Relaxed structures from a DFT study of these cases:
- Mo(CO)6 adsorbed on a full inhibitor layer of aniline (bound by aniline → C6H6N* + ½ H2; 2.7 per nm²) on bare W(110)
- the reaction Mo(CO)6 → Mo(CO)5* + CO* at a full inhibitor layer of aniline (bound by aniline → C6H6N* + ½ H2; 2.7 per nm²) on bare W(110)
- Mo(CO)6 adsorbed on a full inhibitor layer of aniline (bound by aniline → C6H6N* + ½ H2; 2.7 per nm²), less one molecule per cell, on bare W(110)
- the reaction Mo(CO)6 → Mo(CO)5* + CO* at a full inhibitor layer of aniline (bound by aniline → C6H6N* + ½ H2; 2.7 per nm²), less one molecule per cell, on bare W(110)

They can include metastable forms and reference structures, such as a clean host or a free molecule. Learned potentials proposed many of the starting structures, and made any amorphous part.

A slab (C30H24MoN4O6W84), relaxed in r2SCAN+rVV10 with the first 42 atoms held:
149
Lattice="12.9382 0 0 -5.9863 11.47 0 0 0 27.5" pbc="T T F"
W 3.862 0.273 6
W 11.586 0.819 6
W 6.373 1.365 6
W 1.159 1.912 6
W 8.883 2.458 6
W 3.669 3.004 6
W -1.545 3.55 6
W 6.179 4.096 6
W 0.965 4.643 6
W 8.69 5.189 6
W 3.476 5.735 6
W -1.738 6.281 6
W 5.986 6.827 6
W 0.772 7.374 6
W 8.497 7.92 6
W 3.283 8.466 6
W -1.931 9.012 6
W 5.793 9.558 6
W 0.579 10.104 6
W -4.635 10.651 6
W 3.09 11.197 6
W 0 0 8.235
W 7.724 0.546 8.235
W 2.51 1.092 8.235
W 10.235 1.639 8.235
W 5.021 2.185 8.235
W -0.193 2.731 8.235
W 7.531 3.277 8.235
W 2.317 3.823 8.235
W 10.042 4.37 8.235
W 4.828 4.916 8.235
W -0.386 5.462 8.235
W 7.338 6.008 8.235
W 2.124 6.554 8.235
W -3.09 7.101 8.235
W 4.635 7.647 8.235
W -0.579 8.193 8.235
W 7.145 8.739 8.235
W 1.931 9.285 8.235
W -3.283 9.832 8.235
W 4.441 10.378 8.235
W -0.772 10.924 8.235
W 3.871 0.271 10.446
W 0.76 7.403 10.433
W 3.287 8.452 10.444
W 0.589 10.107 10.433
W 3.115 11.169 10.419
W 11.592 0.839 10.462
W 6.351 1.363 10.463
W 1.154 1.915 10.528
W 8.889 2.463 10.478
W 3.638 3.012 10.483
W -1.551 3.552 10.451
W 6.2 4.078 10.46
W 0.964 4.647 10.495
W 8.695 5.185 10.478
W 3.46 5.743 10.485
W -1.753 6.29 10.479
W 5.995 6.819 10.461
W 8.493 7.92 10.493
W -1.934 9.021 10.486
W 5.809 9.554 10.517
W -4.628 10.654 10.506
W 7.85 0.533 12.579
W 10.257 1.714 12.606
W 4.845 4.864 12.634
W -0.388 5.516 12.555
W -0.599 8.241 12.631
W -3.282 9.8 12.643
W 4.406 10.415 12.58
W 2.632 1.065 12.702
W 5.035 2.155 12.653
W -0.181 2.771 12.683
W 7.513 3.281 12.712
W 9.99 4.368 12.674
W 7.3 5.998 12.658
W 2.07 6.567 12.659
W -3.042 7.106 12.72
W 4.622 7.628 12.716
W 7.097 8.739 12.698
W 1.924 9.244 12.674
W -0.687 10.929 12.706
W 12.793 0.015 12.831
W 2.272 3.903 12.86
N 6.304 2.163 14.361
N 2.658 5.573 14.418
N 0.992 3.113 14.46
N -2.955 5.692 14.462
C 6.647 0.767 14.551
C 4.036 5.985 14.585
C -5.085 10.373 14.625
C -3.735 11.045 14.586
C 8.063 0.488 14.739
C 1.006 1.71 14.685
C 2.479 10.545 14.665
C 2.29 1.037 14.817
C 4.972 4.901 14.817
C 6.391 5.242 14.832
C 5.823 7.675 14.81
C 0.097 9.837 14.781
H 9.096 5.434 14.888
C 6.836 6.605 14.867
C 4.407 7.361 14.877
C 1.522 9.477 14.854
C -0.354 11.221 14.851
C -0.225 1.054 15.022
H 7.901 9.342 14.981
H 3.503 10.349 15.009
H -0.873 7.238 15.102
H -2.952 10.503 15.123
C 6.685 11.116 15.078
H 6.063 2.649 15.225
H 0.595 3.66 15.22
H -0.589 9.125 15.237
H 8.677 1.2 15.285
H 11.862 1.653 15.323
H 7.059 4.502 15.26
H 2.114 5.534 15.28
H 6.084 8.598 15.313
H 4.61 4.041 15.373
C -1.938 5.42 15.412
H 7.748 6.824 15.414
H 3.724 8.012 15.409
H 4.773 0.018 15.459
H 2.992 1.453 15.536
H 1.793 8.63 15.477
H 5.845 10.607 15.531
C -0.873 6.297 15.634
H 10.11 3.566 16.024
C -2.011 4.258 16.201
C 0.094 6.02 16.604
O -3.184 8.331 16.591
H 0.881 6.745 16.786
C -1.053 3.989 17.165
C 0.016 4.866 17.37
C -3.692 7.717 17.41
O 7.93 3.922 17.521
H -1.134 3.087 17.763
C 8.111 4.945 17.999
O 5.435 7.632 18.004
H 0.755 4.66 18.134
C 6.481 7.312 18.329
Mo 8.344 6.735 18.981
C -2.741 6.155 19.663
O -1.722 5.838 20.066
C 8.484 8.478 20.054
C 7.477 5.864 20.62
O -4.393 9.443 20.66
O 6.997 5.388 21.541

A slab (C30H24MoN4O6W84), relaxed in r2SCAN+rVV10 with the first 42 atoms held:
149
Lattice="12.9382 0 0 -5.9863 11.47 0 0 0 27.5" pbc="T T F"
W 3.862 0.273 6
W 11.586 0.819 6
W 6.373 1.365 6
W 1.159 1.912 6
W 8.883 2.458 6
W 3.669 3.004 6
W -1.545 3.55 6
W 6.179 4.096 6
W 0.965 4.643 6
W 8.69 5.189 6
W 3.476 5.735 6
W -1.738 6.281 6
W 5.986 6.827 6
W 0.772 7.374 6
W 8.497 7.92 6
W 3.283 8.466 6
W -1.931 9.012 6
W 5.793 9.558 6
W 0.579 10.104 6
W -4.635 10.651 6
W 3.09 11.197 6
W 0 0 8.235
W 7.724 0.546 8.235
W 2.51 1.092 8.235
W 10.235 1.639 8.235
W 5.021 2.185 8.235
W -0.193 2.731 8.235
W 7.531 3.277 8.235
W 2.317 3.823 8.235
W 10.042 4.37 8.235
W 4.828 4.916 8.235
W -0.386 5.462 8.235
W 7.338 6.008 8.235
W 2.124 6.554 8.235
W -3.09 7.101 8.235
W 4.635 7.647 8.235
W -0.579 8.193 8.235
W 7.145 8.739 8.235
W 1.931 9.285 8.235
W -3.283 9.832 8.235
W 4.441 10.378 8.235
W -0.772 10.924 8.235
W 3.871 0.272 10.446
W 0.76 7.402 10.432
W 3.287 8.452 10.443
W 0.59 10.108 10.432
W 3.114 11.17 10.419
W 11.592 0.84 10.462
W 6.351 1.363 10.464
W 1.153 1.915 10.527
W 8.889 2.463 10.479
W 3.638 3.012 10.482
W -1.552 3.552 10.452
W 6.2 4.077 10.46
W 0.964 4.646 10.494
W 8.695 5.185 10.479
W 3.461 5.743 10.485
W -1.754 6.291 10.479
W 5.996 6.818 10.461
W 8.493 7.921 10.494
W -1.934 9.021 10.486
W 5.808 9.554 10.518
W -4.628 10.654 10.506
W 7.849 0.533 12.582
W 10.257 1.714 12.606
W 4.846 4.863 12.635
W -0.387 5.516 12.555
W -0.6 8.242 12.629
W -3.283 9.801 12.642
W 4.406 10.415 12.581
W 2.63 1.067 12.7
W 5.034 2.155 12.654
W -0.182 2.771 12.684
W 7.512 3.28 12.714
W 9.99 4.368 12.674
W 7.301 5.998 12.657
W 2.07 6.567 12.658
W -3.038 7.106 12.723
W 4.622 7.627 12.716
W 7.097 8.739 12.698
W 1.925 9.243 12.671
W -0.688 10.93 12.705
W 12.79 0.014 12.832
W 2.272 3.903 12.859
N 6.296 2.153 14.364
N 2.664 5.572 14.415
N 0.989 3.12 14.462
N -2.967 5.695 14.467
C 6.638 0.755 14.551
C 4.041 5.985 14.583
C -5.089 10.379 14.63
C -3.741 11.053 14.583
C 8.053 0.478 14.744
C 1.001 1.718 14.688
C 2.473 10.537 14.672
C 2.285 1.044 14.815
C 4.979 4.901 14.816
C 6.398 5.244 14.829
C 5.826 7.676 14.805
C 0.093 9.82 14.767
C -0.363 11.206 14.847
H 9.075 5.444 14.875
C 6.842 6.608 14.866
C 4.411 7.361 14.877
C 1.519 9.466 14.851
C -0.229 1.061 15.023
H 7.9 9.348 14.987
H 3.497 10.343 15.018
H -0.777 7.128 15.077
H -2.953 10.512 15.112
C 6.681 11.122 15.081
H 6.056 2.639 15.229
H 0.591 3.669 15.221
H -0.593 9.1 15.212
H 8.664 1.191 15.29
H 11.857 1.659 15.325
H 7.064 4.506 15.264
H 2.122 5.522 15.277
H 6.086 8.602 15.302
H 4.618 4.044 15.377
C -1.974 5.396 15.432
H 7.749 6.829 15.422
H 3.728 8.013 15.408
H 2.99 1.459 15.531
H 1.788 8.616 15.47
H 5.842 10.613 15.537
H -1.219 11.466 15.464
C -0.854 6.207 15.639
H 9.949 3.624 16.093
C -2.127 4.264 16.253
O -2.954 8.428 16.479
C 0.085 5.893 16.624
H 0.914 6.573 16.797
C -1.192 3.955 17.227
C -3.507 7.933 17.347
C -0.07 4.765 17.417
O 7.779 4.33 17.668
H -1.335 3.076 17.846
O 5.684 8.391 17.973
C 8.035 5.36 18.093
H 0.651 4.531 18.192
C 6.676 7.941 18.317
Mo 8.457 7.163 18.986
C -2.699 6.401 19.676
C -4.102 8.93 19.958
O -1.716 5.985 20.077
O -3.894 9.907 20.51
C 7.518 6.479 20.677
O 7 6.112 21.626

A slab (C30H24MoN4O6W84), relaxed in r2SCAN+rVV10 with the first 42 atoms held:
149
Lattice="12.9382 0 0 -5.9863 11.47 0 0 0 27.5" pbc="T T F"
W 3.862 0.273 6
W 11.586 0.819 6
W 6.373 1.365 6
W 1.159 1.912 6
W 8.883 2.458 6
W 3.669 3.004 6
W -1.545 3.55 6
W 6.179 4.096 6
W 0.965 4.643 6
W 8.69 5.189 6
W 3.476 5.735 6
W -1.738 6.281 6
W 5.986 6.827 6
W 0.772 7.374 6
W 8.497 7.92 6
W 3.283 8.466 6
W -1.931 9.012 6
W 5.793 9.558 6
W 0.579 10.104 6
W -4.635 10.651 6
W 3.09 11.197 6
W 0 0 8.235
W 7.724 0.546 8.235
W 2.51 1.092 8.235
W 10.235 1.639 8.235
W 5.021 2.185 8.235
W -0.193 2.731 8.235
W 7.531 3.277 8.235
W 2.317 3.823 8.235
W 10.042 4.37 8.235
W 4.828 4.916 8.235
W -0.386 5.462 8.235
W 7.338 6.008 8.235
W 2.124 6.554 8.235
W -3.09 7.101 8.235
W 4.635 7.647 8.235
W -0.579 8.193 8.235
W 7.145 8.739 8.235
W 1.931 9.285 8.235
W -3.283 9.832 8.235
W 4.441 10.378 8.235
W -0.772 10.924 8.235
W 3.872 0.275 10.444
W 6.189 4.077 10.442
W 0.76 7.401 10.431
W 3.289 8.45 10.439
W 0.59 10.103 10.433
W 3.112 11.179 10.432
W 11.59 0.842 10.462
W 6.358 1.371 10.48
W 1.152 1.915 10.53
W 8.892 2.463 10.508
W 3.642 3.009 10.478
W -1.545 3.556 10.451
W 0.969 4.645 10.489
W 8.683 5.179 10.488
W 3.462 5.742 10.487
W -1.753 6.289 10.467
W 5.994 6.817 10.465
W 8.488 7.923 10.477
W -1.934 9.022 10.476
W 5.803 9.555 10.513
W -4.632 10.656 10.501
W 7.838 0.492 12.647
W 10.274 1.695 12.639
W 4.872 4.837 12.627
W -0.374 5.53 12.558
W 2.085 6.556 12.65
W -0.614 8.229 12.636
W 1.938 9.239 12.642
W -3.3 9.801 12.618
W 4.403 10.409 12.589
W 2.622 1.053 12.706
W 5.026 2.147 12.683
W -0.166 2.787 12.681
W 10.078 4.425 12.718
W 7.295 6.016 12.65
W -3.072 7.139 12.673
W 4.621 7.623 12.709
W 7.079 8.747 12.704
W -0.697 10.922 12.686
W 12.78 0.019 12.823
W 7.535 3.245 12.782
W 2.284 3.89 12.857
C 9.149 3.067 14.11
N 6.171 2.019 14.422
N 2.67 5.534 14.396
N -2.984 5.855 14.433
N 1.02 3.078 14.463
C 6.506 0.612 14.577
C 4.041 5.956 14.569
C -5.127 10.353 14.604
C -3.765 10.998 14.574
C 1.02 1.67 14.668
C -0.021 9.668 14.668
C 7.909 0.315 14.798
C 2.291 0.983 14.824
C 4.988 4.884 14.818
C 5.784 7.676 14.83
C 1.405 9.325 14.836
C 2.344 10.396 14.788
C -0.493 11.053 14.826
H -0.527 4.99 14.881
C 6.393 5.253 14.87
H 9.064 5.7 14.895
C 6.808 6.619 14.887
C 4.379 7.335 14.875
H 7.841 9.314 14.948
C -0.23 1.041 15.008
H -0.711 8.912 15.063
H -2.996 10.423 15.099
C 6.656 11.107 15.068
H 3.354 10.209 15.158
H 8.523 1.05 15.299
H 11.866 1.652 15.318
H 6.023 2.511 15.301
O 9.453 2.793 15.299
H 0.694 3.6 15.274
H 7.075 4.525 15.302
H 2.128 5.528 15.255
H 4.63 4.023 15.374
C -2.082 6.342 15.413
H 3.671 7.968 15.396
H 1.637 8.429 15.4
H 6.026 8.594 15.351
H 2.995 1.384 15.548
C -0.784 5.844 15.521
H 7.698 6.854 15.461
H 5.809 10.613 15.523
H -1.341 11.288 15.458
H -3.499 7.737 16.232
C -2.498 7.33 16.317
C 0.059 6.288 16.538
H 1.032 5.834 16.687
C -1.649 7.783 17.314
C -0.363 7.26 17.433
C 9.919 0.741 17.528
Mo 9.386 2.711 17.522
C 7.43 2.142 17.573
C -1.558 3.185 17.604
O 4.218 11.101 17.605
O 6.331 1.819 17.672
O -0.43 3.368 17.718
C 8.758 4.649 17.727
O 8.342 5.693 17.955
H -1.994 8.539 18.009
H 0.294 7.592 18.227
C 9.383 2.639 19.482
O 9.377 2.598 20.634

A slab (C24H18MoN3O6W84), relaxed in r2SCAN+rVV10 with the first 42 atoms held:
136
Lattice="12.9382 0 0 -5.9863 11.47 0 0 0 27.5" pbc="T T F"
W 3.862 0.273 6
W 11.586 0.819 6
W 6.373 1.365 6
W 1.159 1.912 6
W 8.883 2.458 6
W 3.669 3.004 6
W -1.545 3.55 6
W 6.179 4.096 6
W 0.965 4.643 6
W 8.69 5.189 6
W 3.476 5.735 6
W -1.738 6.281 6
W 5.986 6.827 6
W 0.772 7.374 6
W 8.497 7.92 6
W 3.283 8.466 6
W -1.931 9.012 6
W 5.793 9.558 6
W 0.579 10.104 6
W -4.635 10.651 6
W 3.09 11.197 6
W 0 0 8.235
W 7.724 0.546 8.235
W 2.51 1.092 8.235
W 10.235 1.639 8.235
W 5.021 2.185 8.235
W -0.193 2.731 8.235
W 7.531 3.277 8.235
W 2.317 3.823 8.235
W 10.042 4.37 8.235
W 4.828 4.916 8.235
W -0.386 5.462 8.235
W 7.338 6.008 8.235
W 2.124 6.554 8.235
W -3.09 7.101 8.235
W 4.635 7.647 8.235
W -0.579 8.193 8.235
W 7.145 8.739 8.235
W 1.931 9.285 8.235
W -3.283 9.832 8.235
W 4.441 10.378 8.235
W -0.772 10.924 8.235
W 3.871 0.276 10.444
W 0.755 7.402 10.442
W 3.287 8.445 10.45
W 0.59 10.103 10.435
W 3.114 11.165 10.419
W 11.591 0.839 10.459
W 6.355 1.36 10.462
W 1.151 1.922 10.529
W 8.886 2.462 10.48
W 3.639 3.014 10.48
W -1.551 3.558 10.451
W 6.204 4.08 10.471
W 0.964 4.648 10.496
W 8.688 5.177 10.467
W 3.462 5.744 10.489
W -1.753 6.288 10.472
W 5.999 6.814 10.466
W 8.492 7.917 10.484
W -1.923 9.032 10.48
W 5.807 9.55 10.514
W -4.629 10.662 10.502
W 7.85 0.523 12.596
W 10.263 1.676 12.579
W 4.854 4.86 12.636
W -0.434 5.531 12.571
W -3.092 7.149 12.615
W -3.281 9.829 12.637
W 4.414 10.402 12.582
W 2.628 1.071 12.708
W 5.026 2.155 12.654
W -0.181 2.78 12.692
W 7.499 3.257 12.698
W 10.013 4.359 12.679
W 7.354 6.001 12.701
W 2.057 6.559 12.674
W 4.638 7.615 12.729
W -0.617 8.234 12.659
W 7.103 8.736 12.7
W 1.933 9.236 12.671
W -0.687 10.93 12.705
W 12.792 0.018 12.825
W 2.276 3.912 12.865
N 6.265 2.118 14.368
N 2.682 5.569 14.43
C 6.602 0.715 14.546
N 1.003 3.12 14.47
C 4.065 5.971 14.589
C -5.088 10.379 14.624
C -3.739 11.045 14.595
C 1.018 1.716 14.695
C 0.088 9.769 14.718
C 2.46 10.52 14.698
C 8.02 0.452 14.76
C 2.295 1.036 14.828
C 4.997 4.879 14.82
C 5.867 7.64 14.841
C 1.518 9.438 14.846
C -0.393 11.154 14.837
O 9.93 4.262 14.922
C 6.418 5.211 14.864
C 6.87 6.564 14.918
C 4.447 7.342 14.892
C -0.221 1.063 15.011
H 7.891 9.346 14.978
H 3.482 10.338 15.05
H -0.588 9.008 15.126
H -2.958 10.495 15.127
C 6.68 11.124 15.068
H 6.028 2.6 15.235
H 0.63 3.671 15.24
H 8.61 1.175 15.316
H 11.867 1.663 15.316
H 7.087 4.461 15.278
H 2.151 5.544 15.299
H 6.13 8.564 15.342
H 4.623 4.022 15.373
H 3.766 8 15.418
H 3.009 1.449 15.535
H 7.791 6.769 15.454
H 1.781 8.584 15.462
H 5.84 10.619 15.525
H -1.236 11.395 15.477
C 9.834 3.983 16.041
O 10.302 0.36 17.437
C 10.108 1.473 17.614
O 6.628 2.842 17.677
C 7.738 3.072 17.823
O -0.039 3.975 17.945
Mo 9.748 3.456 18.009
C -1.166 3.797 18.022
C 9.351 5.42 18.492
O 9.125 6.505 18.76
C 9.735 2.991 20.014
O 9.736 2.74 21.129

A slab (C24H18MoN3O6W84), relaxed in r2SCAN+rVV10 with the first 42 atoms held:
136
Lattice="12.9382 0 0 -5.9863 11.47 0 0 0 27.5" pbc="T T F"
W 3.862 0.273 6
W 11.586 0.819 6
W 6.373 1.365 6
W 1.159 1.912 6
W 8.883 2.458 6
W 3.669 3.004 6
W -1.545 3.55 6
W 6.179 4.096 6
W 0.965 4.643 6
W 8.69 5.189 6
W 3.476 5.735 6
W -1.738 6.281 6
W 5.986 6.827 6
W 0.772 7.374 6
W 8.497 7.92 6
W 3.283 8.466 6
W -1.931 9.012 6
W 5.793 9.558 6
W 0.579 10.104 6
W -4.635 10.651 6
W 3.09 11.197 6
W 0 0 8.235
W 7.724 0.546 8.235
W 2.51 1.092 8.235
W 10.235 1.639 8.235
W 5.021 2.185 8.235
W -0.193 2.731 8.235
W 7.531 3.277 8.235
W 2.317 3.823 8.235
W 10.042 4.37 8.235
W 4.828 4.916 8.235
W -0.386 5.462 8.235
W 7.338 6.008 8.235
W 2.124 6.554 8.235
W -3.09 7.101 8.235
W 4.635 7.647 8.235
W -0.579 8.193 8.235
W 7.145 8.739 8.235
W 1.931 9.285 8.235
W -3.283 9.832 8.235
W 4.441 10.378 8.235
W -0.772 10.924 8.235
W 3.871 0.276 10.443
W 0.756 7.401 10.442
W 0.59 10.103 10.432
W 3.115 11.164 10.422
W 11.59 0.84 10.464
W 6.355 1.362 10.464
W 1.151 1.922 10.532
W 8.882 2.453 10.477
W 3.639 3.013 10.482
W -1.555 3.558 10.451
W 6.206 4.081 10.473
W 0.962 4.647 10.497
W 8.689 5.175 10.466
W 3.463 5.743 10.488
W -1.748 6.295 10.467
W 6 6.814 10.469
W 8.492 7.915 10.485
W 3.29 8.445 10.45
W -1.924 9.032 10.479
W 5.809 9.551 10.516
W -4.63 10.662 10.501
W 7.849 0.519 12.595
W 10.254 1.693 12.599
W 10.015 4.365 12.614
W 4.855 4.857 12.634
W -0.443 5.531 12.581
W -3.092 7.13 12.624
W -3.277 9.823 12.629
W 4.414 10.409 12.584
W 2.635 1.065 12.705
W 5.032 2.153 12.656
W -0.2 2.797 12.703
W 7.52 3.259 12.716
W 7.368 5.996 12.728
W 2.054 6.558 12.668
W 4.639 7.613 12.726
W -0.617 8.235 12.652
W 7.105 8.738 12.697
W 1.933 9.236 12.668
W -0.683 10.929 12.704
W 12.798 0.03 12.828
W 2.275 3.911 12.862
N 6.271 2.11 14.373
N 2.662 5.571 14.425
N 1.007 3.102 14.46
C 6.61 0.707 14.553
C 4.043 5.969 14.587
C -5.089 10.369 14.606
C -3.737 11.032 14.582
C 1.015 1.696 14.681
C 0.09 9.761 14.719
C 2.462 10.51 14.697
C 8.027 0.442 14.76
C 2.297 1.022 14.819
C 4.964 4.871 14.819
C 5.853 7.625 14.847
C 1.52 9.427 14.843
C -0.386 11.146 14.839
C 6.383 5.19 14.869
C 6.845 6.54 14.921
C 4.433 7.337 14.892
H 7.892 9.331 14.948
C -0.219 1.047 15.023
H 3.485 10.324 15.045
H -0.588 9 15.126
H -2.958 10.481 15.115
C 6.684 11.109 15.071
H 6.058 2.599 15.242
H 0.642 3.656 15.229
H 8.626 1.165 15.303
H 11.869 1.646 15.332
H 7.049 4.437 15.276
H 2.124 5.56 15.286
H 6.127 8.548 15.345
H 4.58 4.007 15.354
H 3.751 8.001 15.408
H 3 1.43 15.541
H 7.765 6.734 15.458
H 1.784 8.568 15.452
H 5.843 10.598 15.521
H -1.234 11.388 15.472
O 9.153 3.535 16.255
O -3.225 8.301 16.345
O 0.292 5.492 16.586
C 9.616 4.372 16.879
C -2.97 7.366 16.95
C -0.708 5.595 17.137
Mo -2.477 5.765 18.135
C 8.647 5.948 19.098
C -1.941 4.218 19.375
C -1.614 7.075 19.461
O 7.636 6.051 19.615
O -1.629 3.367 20.07
O -1.127 7.787 20.208

A slab (C24H18MoN3O6W84), relaxed in r2SCAN+rVV10 with the first 42 atoms held:
136
Lattice="12.9382 0 0 -5.9863 11.47 0 0 0 27.5" pbc="T T F"
W 3.862 0.273 6
W 11.586 0.819 6
W 6.373 1.365 6
W 1.159 1.912 6
W 8.883 2.458 6
W 3.669 3.004 6
W -1.545 3.55 6
W 6.179 4.096 6
W 0.965 4.643 6
W 8.69 5.189 6
W 3.476 5.735 6
W -1.738 6.281 6
W 5.986 6.827 6
W 0.772 7.374 6
W 8.497 7.92 6
W 3.283 8.466 6
W -1.931 9.012 6
W 5.793 9.558 6
W 0.579 10.104 6
W -4.635 10.651 6
W 3.09 11.197 6
W 0 0 8.235
W 7.724 0.546 8.235
W 2.51 1.092 8.235
W 10.235 1.639 8.235
W 5.021 2.185 8.235
W -0.193 2.731 8.235
W 7.531 3.277 8.235
W 2.317 3.823 8.235
W 10.042 4.37 8.235
W 4.828 4.916 8.235
W -0.386 5.462 8.235
W 7.338 6.008 8.235
W 2.124 6.554 8.235
W -3.09 7.101 8.235
W 4.635 7.647 8.235
W -0.579 8.193 8.235
W 7.145 8.739 8.235
W 1.931 9.285 8.235
W -3.283 9.832 8.235
W 4.441 10.378 8.235
W -0.772 10.924 8.235
W 3.875 0.275 10.438
W -1.761 6.279 10.449
W 3.283 8.448 10.442
W 0.588 10.102 10.43
W 3.122 11.172 10.426
W 11.595 0.836 10.459
W 6.362 1.365 10.465
W 1.152 1.921 10.523
W 8.893 2.47 10.492
W 3.649 3.011 10.476
W -1.541 3.564 10.474
W 6.203 4.081 10.467
W 0.974 4.64 10.492
W 8.687 5.198 10.457
W 3.461 5.748 10.489
W 5.994 6.817 10.464
W 0.746 7.379 10.453
W 8.474 7.924 10.469
W -1.935 9.024 10.48
W 5.805 9.55 10.514
W -4.625 10.66 10.504
W 7.847 0.516 12.595
W 10.279 1.652 12.621
W 4.861 4.858 12.63
W -0.586 8.266 12.629
W -3.274 9.842 12.627
W 4.409 10.392 12.594
W 2.629 1.068 12.704
W 5.026 2.163 12.658
W -0.134 2.767 12.684
W 7.503 3.262 12.71
W 10.015 4.358 12.746
W -0.47 5.517 12.695
W 7.337 6.004 12.694
W 2.083 6.57 12.654
W -3.124 7.116 12.707
W 4.635 7.622 12.722
W 7.083 8.74 12.687
W 1.929 9.249 12.659
W -0.69 10.933 12.704
W 2.306 3.895 12.833
W 6.817 11.457 12.801
C 9.901 3.199 14.336
C -0.001 6.501 14.336
N 6.25 2.132 14.366
N 1.066 3.126 14.437
N 2.707 5.551 14.391
C 6.569 0.727 14.538
C -2.797 7.899 14.471
C 4.071 5.974 14.58
C -5.06 10.384 14.639
C -3.714 11.052 14.596
C 7.977 0.454 14.744
C 1.066 1.727 14.671
C 2.418 10.53 14.694
C 2.327 1.038 14.825
C 5.012 4.895 14.812
C 5.837 7.663 14.846
C 1.476 9.46 14.847
C 0.049 9.807 14.781
C 6.419 5.245 14.882
C 6.845 6.598 14.921
C 4.427 7.346 14.891
C -0.417 11.184 14.851
C -0.187 1.084 14.956
H 7.914 9.361 15.021
H 3.441 10.354 15.049
C 6.718 11.148 15.05
H -2.938 10.511 15.136
O 9.992 2.421 15.244
H 6.082 2.63 15.24
H 0.676 3.68 15.194
H 2.147 5.548 15.243
H 8.566 1.169 15.297
H 11.914 1.676 15.299
H 4.636 4.03 15.349
H 7.1 4.516 15.301
H 6.095 8.596 15.332
H -0.611 9.088 15.251
H 7.775 6.813 15.431
H 3.725 7.994 15.401
H 1.737 8.594 15.441
H 3.049 1.458 15.517
O 0.218 6.918 15.467
H 5.867 10.663 15.509
H -1.277 11.44 15.459
O -2.626 8.227 15.622
Mo -1.866 5.965 15.834
C -1.096 4.333 16.461
C 9.438 5.147 16.469
O -0.633 3.387 16.968
O 8.552 4.586 16.971
C -1.624 6.485 17.702
O -1.477 6.751 18.813
